crystal  space group  method  formation enthalpy [eV/atom]
TiSnO3  I4/m  HSE06  -2.4
Sc$_{5}$Si$_{6}$  Cmmm, No. 65  r2SCAN+rVV10  -0.8